Simulation summary

| formula | space group | case | theory | remark | result |
|---|---|---|---|---|---|
| gas-phase reaction SiH3(OH) → SiH2(OH) + H | - | - | a collision-limit estimate on ωB97M-V//PBE0-D3(BJ) | not checked against measurements | upper-limit estimate of log10(k∞ / s⁻¹) at T = 200 °C -26.0; upper-limit estimate of log10(k∞ / s⁻¹) at T = 300 °C -18.5; upper-limit estimate of log10(k∞ / s⁻¹) at T = 400 °C -13.2 |
| monoclinic indium gallium zinc oxide | P2/m | V_Zn–Mg_Zn, Ga and Zn ordered in rows, charge -1, spin 1/2, about C1 symmetry, nucleus: In with 6 O at 2.09 to 2.24 Å, 4.73 Å from the atom with the most spin | r²SCAN on HSE06 geometries | this charge is never the stable one; the isotropic part lacks core polarization | isotropic part of the ¹¹⁵In hyperfine interaction -33.4 MHz; anisotropic ¹¹⁵In hyperfine interaction constant b (A∥ = a + 2b) 0.98 MHz |